Simulation summary

formula & case & method & remark & result \\
\hline
WCl5 adsorbed on hydroxylated monoclinic HfO2(001), with 7.6 bridging OH per nm² & coverage 0.95 per nm², intact & r2SCAN+rVV10 & a bond of the surface opens & shortest Cl-Hf bond length between adsorbate and surface 2.70 Å; shortest W-O bond length between adsorbate and surface 1.82 Å; d$_{min}$(H···Cl) for O-H···Cl hydrogen bonds donated by the surface 2.04 Å; largest Δd(W-Cl) on adsorption 0.291 Å \\
cyclo[CH(SiCl3)CHCHCHCH] adsorbed on Si-terminated HfSi(210) (axes b < c < a) & - & rev-vdW-DF2 & - & minimum adsorbate–surface Cl–Hf distance 2.94 Å; minimum adsorbate–surface C–Hf distance 2.76 Å; longest chlorine-silicon bond length in the adsorbate 2.11 Å; intra-adsorbate Si–C bond length 1.88 Å; longest C-C bond length in the adsorbate 1.51 Å \\